Simulation summary

formula	space group	case	method	remark	top optical phonon [cm-1]	experiment
CoNi2Pd	P4/mmm, tetragonal	-	HISS	doubtful: it relaxed to a cell whose proportions differ from the given one's by over 8%; without LO-TO splitting	255	-
ScGaAl2N4	Cmmm	-0.75% uniaxial strain along [100]	PBEsol	without LO-TO splitting	737	-
ClI5In2KLa	P1, triclinic	-	HSE06	without LO-TO splitting	219	-
CaGe	Cmcm, orthorhombic	in the CaSn lattice	PBEsol	without LO-TO splitting	157	-
Ga4P2AsSb	P3m1	+1% uniaxial strain along [1-100]	r²SCAN	without LO-TO splitting	365	-
Mo2W	P-1, triclinic	(010) biaxial strain, ε = +3%	PET-MAD-S 1.6 (machine-learned potential)	without LO-TO splitting	212	-
CaHfO3 (calcium hafnium oxide)	R3c, rhombohedral	-	PBEsol	doubtful: two programs disagree under PBEsol; without LO-TO splitting	782	-
ordered Hg0.5Cd0.5S0.5Te0.5	R3m, rhombohedral	-	PBEsol	without LO-TO splitting	257	-
CdS2Sc	R-3m, rhombohedral	-	r²SCAN	without LO-TO splitting	310	-
HgZn4S5	I-4	-0.8% biaxial strain in the (001) plane	PBEsol	without LO-TO splitting	330	-
CGe3Pb2	Cm, monoclinic	P = 4 GPa	r²SCAN	without LO-TO splitting	639	-
Ba3HfSnPbO9	P3m1	-	PBEsol	without LO-TO splitting	765	-
BePbSnTe3	Imm2, orthorhombic	-	r²SCAN	doubtful: it relaxed to a cell whose proportions differ from the given one's by over 8%; without LO-TO splitting	467	-
AlNbTaTi	F-43m, cubic	-	LDA	without LO-TO splitting	313	-
CaAl2Si2-type As2BaMg2	P-3m1, trigonal	-	PBEsol	without LO-TO splitting	266	-
ordered Mg0.4Cd0.2Zn0.4Se	I-4m2, tetragonal	-	PBEsol	without LO-TO splitting	330	-
BeMg4Se3Te2	Imm2, orthorhombic	-	PBEsol	without LO-TO splitting	453	-
BiBr6CsNa2	R3, rhombohedral	(0001) biaxial strain, ε = -1.2%	PBEsol	without LO-TO splitting	171	-
AlO3Sr	Pm-3m, cubic	-	WC	without LO-TO splitting	663	-
FrPtF6	R-3m	+2% biaxial strain in the (0001) plane	r²SCAN	without LO-TO splitting	627	-
Hg5Se4Te	R3m	-	Stillinger-Weber (force field)	without LO-TO splitting	213	-
Na3S2Se2V	Fmm2, orthorhombic	-	r²SCAN	without LO-TO splitting	482	-
Pb4Se2STe	Cm	+1% uniaxial strain along [001]	r²SCAN	without LO-TO splitting	170	-
TiSe2 (titanium(IV) selenide)	R3m, rhombohedral	-	r2SCAN+D3(BJ)	without LO-TO splitting	309	-
AsGa2In3N4	R3m, rhombohedral	+2.25% strain applied along the [0001] axis	PET-OMAD-S (machine-learned potential)	without LO-TO splitting	632	-
Zn2TiSnO6	R3	-	PBE0+SOC	without LO-TO splitting	755	-
O6PbSc2Sn	R3, rhombohedral	(0001) biaxial strain, ε = +3%	HSE06	without LO-TO splitting	630	-
CdAs2PbO6	R3	-	SevenNet-l3i5 (machine-learned potential)	without LO-TO splitting	674	-
Cs2K2OIBr	I4mm	-	r2SCAN+D3(BJ)-ATM	without LO-TO splitting	260	-
O (oxygen)	Cmcm, orthorhombic	-	LDA	without LO-TO splitting	1606	-
MoFe4	I4/m	-	PBEsol	without LO-TO splitting	304	-
MoO3 (molybdic anhydride)	P6_3, hexagonal	(10-10) biaxial strain, ε = +2.4%	PBEsol	without LO-TO splitting	961	unstrained MoO3 (Pnma): highest zone-centre phonon = 1004 cm⁻¹ (298 K, b_u Mo-O stretch, infrared)